First-principles data

DFT-PBE predicts that InBNSb [R3m, No. 160] has an E$_{form}$ of 0.14 eV atom⁻¹.
DFT-PBE predicts that SrMg$_{2}$Bi$_{2}$ [P$\bar{3}$m1, No. 164] has an E$_{form}$ of -0.60 eV atom⁻¹.
PET-OMAD-S (machine-learned potential) gives TaAsP [P2/m, No. 10] (1/1 SL) an E$_{form}$ of -0.62 eV atom⁻¹.
DFT-PBEsol predicts that Sc2InGaAl2N6 [#99] (m/n superlattice, m = 1, n = 1) has an E$_{form}$ of -1.04 eV atom⁻¹.